Simulation summary

H-decorated O vacancy near the interface of amorphous Hf₀.₅Zr₀.₅O₂ on amorphous SiO₂, 0.3 Å deep in a-Hf₀.₅Zr₀.₅O₂, measured from interface 1 by r²SCAN (remark: one site in one model; includes a wider rearrangement of the stack; its depth differs with its charge; not checked against measurements) => binding energy (positive if bound) relative to interstitial H 4.0 Å into the amorphous SiO2 (Fermi level at the CBM of amorphous Hf0.5Zr0.5O2) 1.70 eV